Calculated properties

compound & space group & system & functional & remark & result \\
\hline
YZn2Ga2 & P4/nmm & neutral Ga-on-Zn antisite (4-fold site), 30-atom cell, from the pure elements & HSE06 & doubtful: it includes the strain energy of another functional's geometry & defect formation enthalpy ΔH$_f$ -0.04 eV \\
AsNbO$_4$ & Pc & chlorine substitutional on oxygen (site 3 of 4), 1/16 substitution & PBEsol & - & total spin magnetic moment of the cell 1 Bohr magnetons; largest single-site spin moment (m$_{max}$) 0.348 Bohr magnetons \\